Compound; Symmetry; Case; Functional; Remark; Result; experimental value
TiO2-II; Pbcn; neutral Li interstitial, 24-atom cell, O-rich; DFT (PBE); doubtful: it includes the strain energy of another functional's geometry; E_form -0.72 eV; -
AgP₂BiSe₆; -; neutral Bi on the Se site (3-fold site) in a sheet, supercell size: 30 atoms; DFT (LDA); doubtful; E_vac − EF 5.39 eV; -
B2 MgLa; Pm-3m; (110) surface, 8.4 Å film; DFT (r2SCAN); doubtful: it includes the strain energy of another functional's geometry; surface energy σ 0.83 J/m^2; -
(110) zinc-blende magnesium telluride surface; -; d_slab = 6.9 Å; DFT (LDA); -; VBM depth below vacuum 5.88 eV; -
(110) fluorite-type Al₂Cu surface; Fm3̄m, no. 225; d_slab = 8.1 Å; DFT (PBEsol); -; surface energy σ 1.47 J/m^2; -
ScNbP₂Br₂; Pm, no. 6; atomically thin sheet, layer count 3; DFT (LDA); doubtful; VBM depth below vacuum 5.82 eV; -
La₂BiGaBr₃ (lanthanum bismuth gallium bromide); P4/mmm, no. 123; -; DFT (PBE); -; density of states within about 0.4 eV of the Fermi energy 0.501 states/eV per atom; -
rock-salt LiCl; Fm-3m; (110) surface, 7.2 Å film; DFT (r2SCAN); -; film thickness measured between the outermost atomic centers 5.517 angstrom; -
Ag3Na5O4; I4/mmm; neutral Na vacancy (10-fold site), 24-atom cell; LAK; -; "calculated largest gap near EF 0.829 eV; calculated E_gap (HOMO-LUMO) 0.000 eV"; -
1T-SnSSe; -; -; r2SCAN+D3(BJ); -; "unit-cell parameter a 3.743 angstrom; unit-cell edge length c 6.084 angstrom; calculated density 5.169 g/cm³; mean nearest-neighbour distance 2.628 angstrom; mean interlayer spacing ⟨d⟩ 6.084 angstrom"; -
Sc₈InGaAl₂N₁₂; P1̄, no. 2; -; DFT (PBE); doubtful; electron effective mass m* 0.41 m_0; -
(100) PtPdGeSi surface; Pmn2₁, no. 31; d_slab = 3.6 Å; MACE-MPA-0 (machine-learned potential); -; surface energy σ 0.89 J/m^2; -
PdTaNbSe₆ (palladium tantalum niobium selenide); Cm, no. 8; -; PET-OMAD-S (machine-learned potential); doubtful: it includes the strain energy of another functional's geometry; formation energy -0.71 eV per atom; -
calcium fluoride; -; (010)-oriented film, thickness ≈ 8 Å, Br substituted for the outermost F; r2SCAN+D3(BJ); -; CBM depth below vacuum 3.45 eV; -
(010) iron sulfarsenide surface; P2₁/c, no. 14; d_slab = 11.2 Å; hybrid DFT (HSE06); doubtful: the step to a band edge, which was taken from another method's bands, may not hold here; calculated minimum direct band gap 1.243 eV; bulk FeAsS (P21/c): band gap 0.78 eV
zinc-blende GaAs; F-43m; (110) surface, 4.0 Å film; PBEsol+D3(BJ); -; CBM depth below vacuum 3.74 eV; electron affinity 4.07 eV (single crystal, (110) face, photoelectric threshold minus gap)